Relaxed structures from a DFT study of interstitial H in amorphous In-Si oxide (In:Si = 14:1)

They can include metastable forms and reference structures, such as a clean host or a free molecule. Learned potentials proposed many of the starting structures, and made any amorphous part.

A periodic cell (HIn56O92Si4, charge -1), relaxed in r2SCAN:
153
Lattice="12.5708 0 0 0 12.5708 0 0 0 12.5708" pbc="T T T"
O 10.314 0.452 0.265
In 8.624 5.01 0.258
O 1.071 0.291 0.448
O 11.991 10.328 0.506
O 11.092 5.109 0.7
In 5.139 3.389 0.881
O 7.447 1.105 0.979
In 2.69 6.503 0.995
O 4.354 10.406 1.107
Si 10.955 6.641 1.24
In 2.609 11.636 1.193
In 11.844 1.252 1.309
O 6.429 7.32 1.324
O 4.555 5.428 1.435
In 6.332 11.955 1.399
O 3.335 2.505 1.522
O 9.338 6.734 1.553
O 1.443 5.034 1.695
O 2.071 8.398 1.662
In 8.289 8.588 1.777
O 8.501 4.196 2.128
Si 5.541 6.376 2.337
O 11.869 7.163 2.427
O 6.978 10.129 2.367
In 11.631 10.377 2.495
O 5.986 2.68 2.648
In 8.104 2.205 2.684
O 0.44 2.364 2.653
In 4.993 9.445 2.83
O 9.797 9.607 2.772
O 10.202 1.973 2.934
In 2.207 3.546 2.952
O 11.881 12.374 2.97
O 4.506 7.384 3.096
O 2.554 12.379 3.096
Si 1.901 8.68 3.238
O 5.458 11.985 3.301
O 6.375 5.592 3.481
O 0.561 9.506 3.639
In 8.557 5.508 3.754
O 3.117 9.619 3.777
O 8.283 0.213 3.914
In 11.505 3.316 3.864
O 8.23 7.636 3.887
In 0.914 0.658 4.117
O 3.717 4.487 4.092
In 12.509 6.321 4.138
O 1.844 7.263 4.073
In 4.074 0.585 4.348
In 5.658 3.744 4.433
O 10.595 5.13 4.441
In 7.159 11.009 4.434
In 10.376 0.234 4.534
O 0.751 4.437 4.493
O 2.449 2.051 4.705
In 9.908 8.871 4.708
O 7.823 3.268 4.811
In 3.548 6.39 4.914
O 5.662 9.495 4.852
O 10.981 10.728 4.98
O 11.902 1.756 5.219
O 5.367 1.833 5.436
O 11.466 7.643 5.399
In 6.931 7.795 5.625
In 7.548 1.272 5.682
O 8.277 9.659 5.709
In 3.808 9.936 5.773
In 0.243 10.014 5.751
O 0.979 11.996 5.836
O 8.269 5.96 5.978
In 1.994 3.614 6.083
O 5.014 7.117 6.17
O 6.795 11.995 6.232
O 3.772 12.056 6.216
O 9.55 1.06 6.353
O 2.046 9.096 6.409
In 10.394 6.108 6.53
O 5.763 4.293 6.588
O 2.896 5.366 6.628
In 7.889 4.062 6.919
In 11.119 2.205 7.167
In 2.001 0.35 7.417
O 0.272 3.634 7.356
O 10.022 4.131 7.368
In 5.068 2.393 7.496
O 2.86 2.318 7.609
O 9.783 7.884 7.611
O 7.26 2.049 7.666
O 7.022 8.238 7.707
In 5.412 11.747 7.714
In 4.629 5.728 7.795
O 12.323 9.684 7.778
In 8.564 9.825 7.821
O 4.388 9.923 7.839
O 12.178 6.134 7.908
O 12.511 0.897 8.148
O 9.788 11.48 8.153
Si 0.253 4.771 8.519
In 2.184 9.319 8.468
In 11.797 11.497 8.611
In 8.507 0.504 8.817
O 3.514 7.415 8.789
In 11.542 7.998 8.847
O 4.696 0.735 8.872
O 7.08 11.249 8.905
O 1.767 11.387 8.881
O 7.87 4.651 9.027
In 5.366 8.484 8.981
O 4.744 3.913 9.06
O 1.77 4.999 9.094
In 8.112 6.868 9.058
O 10.181 1.99 9.269
O 5.965 6.481 9.54
In 2.879 3.226 9.727
In 9.874 4.198 9.666
O 12.019 4.103 9.809
O 10.119 6.417 9.843
O 0.997 8.204 9.827
O 8.453 8.92 9.786
H 3.555 9.798 10.078
In 12.125 1.803 10.239
O 1.719 1.574 10.312
In 2.36 6.628 10.333
O 7.184 1.609 10.382
In 6.484 3.633 10.358
O 11.219 9.4 10.522
O 12.073 12.205 10.584
O 8.928 12.074 10.785
In 5.245 0.654 10.905
In 7.49 10.448 10.918
In 1.631 11.997 10.912
O 5.894 8.918 11.016
In 9.645 8.072 11.316
O 4.77 2.6 11.485
O 9.073 3.456 11.509
O 2.32 4.069 11.611
O 8.096 6.653 11.562
In 5.999 6.785 11.742
In 4.004 9.506 11.827
In 10.568 11.178 11.81
O 3.436 0.083 11.941
In 8.7 1.36 11.888
O 3.858 7.286 11.906
In 0.333 8.783 11.921
O 6.118 11.652 11.933
O 1.143 6.663 12.027
O 1.971 10.211 12.07
O 12.456 2.583 12.232
O 6.452 4.655 12.207
In 2.223 2.024 12.43
In 0.382 4.631 12.419
O 8.803 9.668 12.503
O 11.226 7.634 12.565

A periodic cell (HIn56O92Si4, charge -1), relaxed in HSE06:
153
Lattice="12.5708 0 0 0 12.5708 0 0 0 12.5708" pbc="T T T"
O 11.214 7.668 0.01
O 10.377 0.496 0.213
In 8.641 5.01 0.264
O 1.116 0.312 0.423
O 11.971 10.333 0.495
O 11.088 5.131 0.624
In 5.14 3.424 0.895
O 7.552 1.096 1.039
In 2.685 6.499 0.972
O 4.317 10.37 1.104
Si 10.972 6.638 1.23
In 2.664 11.687 1.171
In 11.899 1.248 1.284
O 6.444 7.333 1.332
O 4.565 5.466 1.431
O 3.327 2.532 1.481
In 6.434 11.98 1.459
O 1.483 4.994 1.626
O 9.369 6.736 1.599
O 2.105 8.361 1.7
In 8.306 8.593 1.79
O 8.539 4.214 2.139
Si 5.557 6.393 2.346
O 11.942 7.08 2.397
O 6.991 10.128 2.399
In 11.658 10.378 2.49
O 0.43 2.374 2.648
O 6.007 2.699 2.628
In 8.121 2.245 2.721
In 4.986 9.477 2.843
O 9.852 9.558 2.77
In 2.212 3.543 2.932
O 11.9 12.376 2.947
O 10.198 1.965 2.976
O 4.55 7.405 3.128
O 2.567 12.403 3.079
Si 1.913 8.66 3.265
O 5.448 11.972 3.299
O 6.396 5.578 3.463
O 0.562 9.484 3.647
In 8.579 5.557 3.731
O 3.115 9.614 3.807
O 8.269 0.179 3.934
In 11.508 3.313 3.873
O 8.223 7.66 3.913
O 3.745 4.486 4.038
In 0.921 0.678 4.095
O 1.849 7.259 4.123
In 12.497 6.329 4.167
In 4.069 0.562 4.373
In 5.666 3.728 4.427
O 10.592 5.115 4.443
In 10.377 0.255 4.5
O 0.757 4.449 4.468
In 7.139 11.003 4.476
O 2.452 2.066 4.681
In 9.903 8.908 4.727
O 7.799 3.222 4.824
In 3.568 6.358 4.897
O 5.65 9.497 4.873
O 10.993 10.75 4.963
O 11.926 1.768 5.217
O 5.354 1.824 5.437
O 11.408 7.619 5.391
In 6.926 7.794 5.639
In 7.558 1.246 5.699
O 8.274 9.665 5.738
In 3.805 9.933 5.793
In 0.254 10.069 5.75
O 1.003 12.026 5.806
O 8.26 5.941 5.968
In 1.965 3.598 6.065
O 5.028 7.073 6.16
O 3.77 12.041 6.231
O 9.574 1.069 6.302
O 6.767 11.994 6.258
O 2.03 9.151 6.447
In 10.353 6.107 6.533
O 5.768 4.265 6.596
O 2.93 5.309 6.597
In 7.883 4.047 6.918
In 11.104 2.199 7.158
O 0.251 3.642 7.333
In 1.977 0.339 7.417
O 10.002 4.123 7.371
In 5.072 2.38 7.494
O 2.845 2.295 7.587
O 9.766 7.893 7.621
O 7.269 2.029 7.668
O 7.009 8.225 7.72
In 5.398 11.738 7.743
In 4.633 5.706 7.784
O 12.262 9.739 7.755
O 12.129 6.14 7.894
In 8.53 9.822 7.853
O 4.402 9.905 7.854
O 12.488 0.884 8.134
O 9.722 11.501 8.175
Si 0.205 4.777 8.494
In 2.208 9.341 8.491
In 11.726 11.523 8.599
O 3.532 7.371 8.784
In 11.528 8.024 8.814
In 8.465 0.507 8.877
O 4.737 0.747 8.886
O 1.809 11.399 8.882
O 7.848 4.632 9.031
In 5.361 8.463 9.004
O 7.05 11.249 8.951
O 4.715 3.894 9.06
O 1.721 5.022 9.055
In 8.101 6.863 9.072
O 10.18 1.978 9.272
In 2.808 3.241 9.637
O 5.983 6.482 9.569
In 9.848 4.187 9.666
O 11.988 4.096 9.778
O 10.078 6.41 9.836
O 0.983 8.207 9.782
O 8.418 8.918 9.809
H 3.514 9.713 10.085
In 12.111 1.794 10.241
O 1.704 1.576 10.283
In 2.338 6.629 10.304
O 7.203 1.623 10.406
In 6.456 3.636 10.372
O 11.202 9.383 10.511
O 12.074 12.192 10.562
O 8.914 12.069 10.827
In 5.269 0.656 10.924
In 1.63 11.998 10.899
O 5.855 8.936 11.03
In 7.466 10.446 10.959
In 9.638 8.073 11.316
O 4.827 2.587 11.534
O 9.087 3.46 11.522
O 2.312 4.065 11.529
O 8.107 6.665 11.618
In 6.012 6.791 11.761
In 10.567 11.191 11.81
O 3.442 0.08 11.897
In 8.717 1.377 11.911
O 3.853 7.26 11.891
In 0.306 8.796 11.886
In 3.951 9.446 11.853
O 1.139 6.675 11.998
O 6.164 11.704 12.005
O 1.948 10.208 12.051
O 12.482 2.591 12.21
O 6.459 4.669 12.206
In 2.259 2.046 12.372
In 0.391 4.632 12.394
O 8.793 9.659 12.514

A periodic cell (HIn56O92Si4, charge +1), relaxed in r2SCAN:
153
Lattice="12.5708 0 0 0 12.5708 0 0 0 12.5708" pbc="T T T"
O 8.704 9.491 0.034
In 0.422 4.783 0.056
O 1.307 0.335 0.266
In 8.372 5.157 0.304
O 12.158 10.229 0.379
In 5.147 3.328 0.839
O 7.939 1.04 0.951
In 2.835 6.635 1.142
O 4.202 10.523 1.249
In 3.061 12.322 1.24
In 11.912 1.236 1.262
O 6.581 7.186 1.342
O 3.373 2.166 1.423
Si 11.004 6.662 1.422
O 11.499 5.112 1.52
O 4.672 5.344 1.488
O 1.848 4.894 1.592
O 9.371 6.72 1.573
In 6.654 12.089 1.572
O 2.077 8.537 1.686
In 8.319 8.612 1.909
O 8.317 4.32 2.153
Si 5.607 6.363 2.358
In 11.728 10.194 2.36
O 10.323 2.171 2.496
O 11.748 7.568 2.528
O 6.994 10.156 2.476
O 0.56 2.254 2.602
In 8.237 2.289 2.634
O 6.057 2.589 2.557
In 2.31 3.398 2.926
In 4.953 9.611 2.922
O 9.809 9.795 2.879
O 11.82 12.265 2.897
O 4.498 7.428 2.951
O 2.579 12.337 3.207
Si 1.93 8.761 3.277
O 5.531 12.052 3.343
In 11.546 3.439 3.573
O 6.327 5.688 3.652
O 0.608 9.606 3.717
In 8.55 5.572 3.787
O 8.377 0.242 3.942
O 8.281 7.697 3.941
O 1.845 7.265 3.989
O 3.153 9.56 3.98
In 0.854 0.616 4.087
O 3.743 4.411 4.085
In 12.478 6.408 4.115
O 0.744 4.481 4.309
In 5.706 3.703 4.361
O 10.585 5.184 4.439
In 4.071 0.498 4.477
In 7.189 11.021 4.546
In 10.406 0.058 4.61
O 2.415 2.01 4.714
O 7.858 3.248 4.778
In 3.58 6.384 4.805
In 9.947 8.943 4.786
O 5.692 9.531 4.931
O 11.694 1.767 4.994
O 10.968 10.74 5.343
O 5.388 1.829 5.41
O 11.489 7.691 5.451
In 7.58 1.302 5.674
In 6.929 7.823 5.671
O 8.292 9.686 5.802
In 0.302 9.953 5.829
O 0.862 12.041 5.873
In 1.993 3.667 5.957
O 8.226 5.98 5.986
In 3.866 9.682 6.006
O 4.888 7.286 6.179
O 3.798 11.945 6.265
O 6.858 12.037 6.344
O 5.719 4.345 6.54
O 2.871 5.42 6.518
In 10.349 6.095 6.489
O 9.528 0.96 6.552
O 2.023 9.023 6.581
In 7.826 4.107 6.936
In 11.128 2.286 6.977
O 0.227 3.665 7.112
In 2.068 0.335 7.339
In 5.049 2.421 7.441
O 9.946 4.066 7.366
O 2.841 2.319 7.499
O 7.22 2.118 7.646
O 9.699 7.876 7.606
O 6.967 8.276 7.746
In 4.526 5.766 7.76
O 12.033 6.062 7.818
In 5.41 11.75 7.787
O 12.306 9.663 7.882
In 8.567 9.83 7.916
O 12.392 1.048 8.126
O 4.312 9.988 8.096
Si 0.174 4.712 8.364
In 11.813 11.614 8.351
O 9.75 11.454 8.535
In 8.475 0.6 8.687
In 1.931 9.241 8.673
O 1.781 11.417 8.742
In 11.431 7.912 8.831
O 4.731 0.812 8.869
O 1.696 4.954 8.887
O 3.411 7.405 8.922
O 4.667 3.927 9.007
O 7.826 4.651 9.048
In 5.282 8.432 8.993
In 8.043 6.867 9.103
O 7.062 11.415 9.096
In 2.761 3.207 9.51
O 5.89 6.467 9.543
O 11.961 3.948 9.602
O 9.962 1.919 9.665
In 9.854 4.24 9.673
O 0.779 7.777 9.752
O 10.05 6.419 9.858
O 8.39 8.904 9.852
O 1.721 1.58 10.3
In 12.046 1.735 10.321
In 6.358 3.625 10.275
O 7.242 1.677 10.441
In 2.331 6.384 10.404
O 12.219 12.093 10.376
O 11.155 9.261 10.588
In 1.725 11.954 10.802
In 5.386 0.554 10.878
O 5.648 9.066 10.983
O 2.043 9.774 11.04
In 7.385 10.318 11.024
O 8.879 11.892 11.281
O 2.4 4.287 11.362
In 9.616 8.001 11.412
O 4.676 2.429 11.524
O 7.948 6.697 11.502
In 10.837 11.151 11.609
O 3.658 12.019 11.648
In 8.967 1.688 11.734
O 9.3 3.759 11.671
In 5.878 6.809 11.752
In 0.326 8.59 11.777
O 3.873 7.366 12.014
In 3.911 9.7 11.966
O 6.361 4.609 12.116
O 10.786 0.721 12.231
O 1.243 6.683 12.186
O 6.284 11.717 12.154
H 8.587 11.999 12.203
In 2.178 2.302 12.274
O 0.05 2.778 12.256
O 11.267 7.262 12.504

A periodic cell (HIn56O92Si4, charge +1), relaxed in HSE06:
153
Lattice="12.5708 0 0 0 12.5708 0 0 0 12.5708" pbc="T T T"
O 10.611 0.545 0.086
O 1.48 0.315 0.236
In 8.39 5.208 0.3
O 12.196 10.275 0.384
In 5.173 3.336 0.881
O 7.881 1.254 1.024
In 12.216 1.11 1.138
O 11.378 5.083 1.116
In 2.781 6.592 1.065
O 4.136 10.386 1.235
In 3.221 12.267 1.232
Si 11.025 6.65 1.297
O 6.569 7.181 1.32
O 3.378 2.223 1.429
O 1.783 4.887 1.54
O 4.637 5.39 1.476
O 9.39 6.758 1.488
O 2.079 8.424 1.742
In 8.316 8.601 1.848
In 6.927 12.14 1.782
O 8.426 4.349 2.147
Si 5.602 6.371 2.365
In 11.811 10.261 2.38
O 0.517 2.321 2.549
O 11.838 7.359 2.476
O 7.036 10.115 2.544
O 6.022 2.65 2.625
In 8.173 2.395 2.748
O 9.913 9.659 2.7
O 11.988 12.307 2.82
In 2.311 3.435 2.892
In 4.975 9.633 2.936
O 10.179 1.975 3.005
O 4.574 7.45 3.038
O 2.635 12.387 3.157
Si 1.94 8.695 3.321
O 5.465 11.969 3.322
O 6.361 5.628 3.598
In 11.565 3.351 3.68
O 0.599 9.519 3.735
In 8.571 5.587 3.781
O 8.192 0.093 3.873
O 8.275 7.679 3.912
O 3.146 9.566 3.966
In 0.939 0.648 4.073
O 3.757 4.441 4.059
In 12.484 6.381 4.143
O 1.864 7.246 4.107
O 0.762 4.476 4.313
In 10.397 0.237 4.35
In 5.685 3.701 4.434
O 10.593 5.113 4.425
In 4.096 0.522 4.467
O 2.484 2.062 4.64
In 9.971 8.959 4.642
In 7.137 10.963 4.657
O 7.801 3.194 4.845
In 3.618 6.372 4.837
O 5.639 9.513 5
O 10.987 10.81 5
O 11.964 1.782 5.056
O 11.379 7.629 5.406
O 5.427 1.774 5.457
In 7.606 1.203 5.738
In 6.941 7.793 5.659
O 8.35 9.618 5.759
In 0.233 10.104 5.809
O 0.98 12.067 5.825
In 1.981 3.653 5.936
O 8.234 5.926 5.977
In 3.775 9.848 5.972
O 9.629 1.009 6.2
O 4.991 7.142 6.198
O 3.796 12.005 6.288
O 2.939 5.347 6.541
In 10.323 6.063 6.468
O 6.879 11.944 6.494
O 5.756 4.262 6.596
O 1.953 9.16 6.588
In 11.14 2.236 6.923
In 7.863 4.037 6.947
O 0.235 3.642 7.142
In 2.006 0.338 7.394
O 9.965 4.014 7.392
O 2.812 2.307 7.462
In 5.07 2.388 7.467
O 9.672 7.81 7.647
O 7.294 2.032 7.712
O 6.985 8.3 7.729
In 4.591 5.719 7.766
O 12.002 6.061 7.795
In 8.671 9.732 7.837
O 12.058 9.755 7.77
In 5.342 11.793 7.861
O 12.316 0.978 8.145
O 4.284 9.995 8.08
Si 0.149 4.724 8.351
O 9.549 11.535 8.421
In 11.644 11.585 8.567
In 1.997 9.273 8.658
In 11.429 7.929 8.794
O 1.7 11.407 8.785
O 4.678 0.888 8.895
O 1.662 4.994 8.882
O 3.406 7.45 8.906
In 5.291 8.44 8.947
In 8.331 0.589 9.037
O 4.674 3.911 9.041
O 7.83 4.646 9.053
In 8.036 6.866 9.119
In 2.734 3.229 9.422
O 5.886 6.48 9.513
O 6.697 11.67 9.489
O 11.958 3.98 9.613
In 9.845 4.23 9.694
O 0.76 7.877 9.675
O 9.994 1.91 9.815
O 8.344 8.972 9.818
O 10.047 6.436 9.881
O 1.783 1.548 10.218
In 12.125 1.785 10.214
In 6.36 3.626 10.309
In 2.296 6.437 10.342
O 11.124 9.38 10.531
O 12.138 12.171 10.53
O 7.271 1.753 10.59
In 1.728 11.94 10.828
In 5.473 0.477 10.906
O 5.622 9.045 10.962
O 2.034 9.779 11.043
In 7.326 10.3 11.084
O 8.842 12.023 11.112
O 2.376 4.248 11.306
In 9.609 8.059 11.35
O 7.926 6.754 11.487
O 4.682 2.353 11.604
O 3.735 11.952 11.628
O 9.289 3.806 11.682
In 5.858 6.795 11.744
In 0.294 8.65 11.727
In 10.702 11.163 11.787
H 8.203 12.164 11.847
In 9.066 1.756 11.908
O 3.85 7.333 11.968
In 3.886 9.628 11.951
O 6.355 4.628 12.129
O 1.196 6.67 12.082
In 2.376 2.268 12.173
O 0.122 2.639 12.157
O 6.473 11.774 12.353
In 0.454 4.685 12.51
O 11.252 7.473 12.487
O 8.755 9.579 12.554
